{"formula": "IrTaSi(001)", "sg": "Pnma, No. 62", "case": "slab thickness = 7.3 Å", "xc": "r2SCAN+D3(BJ)", "work function [eV]": 4.66}